| compound | symmetry | theory | bulk modulus B_0 [GPa] |
|---|---|---|---|
| orthorhombic TaRh2Zn | Pmmm | DFT-PBEsol | 228 |
| tetragonal CdSnSe2 | P4/mmm | DFT (r2SCAN) | 60 |
| rhombohedral ordered BaGa0.5Al0.5 | R3m | hybrid DFT (HSE06) | 19 |
| tetragonal TaTiNb4Si4 | P4/m | DFT-PBEsol | 202 |